Compound, Space group, Theory, Shear modulus [GPa], Young's modulus [GPa]
Tb₂Fe₃Al, "P6₃/mmc, no. 194", r²SCAN, 52, 129
LuGaO3, P63cm, r²SCAN, 87, 225
Hf₃NbN₄, "Pm-3m, no. 221", r²SCAN, 160, 405
LuAu₃In₂, "P-3m1, no. 164", r²SCAN, 23, 63
RuMo2Te4, P-1, r²SCAN+rVV10, 27, 67
Zr(TeO3)2, Pa-3, r²SCAN+rVV10, 24, 58
MoO3, Pbcm, r²SCAN+U, 45, 92
ScTi₂B₂N₂, "P-6m2, no. 187", r²SCAN, 206, 486
KZnGaSi₃As₂Se, "P3m1, no. 156", r²SCAN, 32, 79
hexagonal U₂Mo, -, r²SCAN+rVV10, 88, 230
NiGe₃P₄, "I-42m, no. 121", r²SCAN, 59, 147
Ba6SrYb2Al6O18, Pnnm, r²SCAN, 52, 133
Pb₄Sn₂TaAsO₁₃, "P2₁, no. 4", r²SCAN, 76, 194
InAlO2, Fd-3m, r²SCAN, 33, 90
CuSeS, "P2₁3, no. 198", r²SCAN+rVV10, 35, 93
BaSr3Zn4Sn19, R3m, r²SCAN+rVV10, 17, 44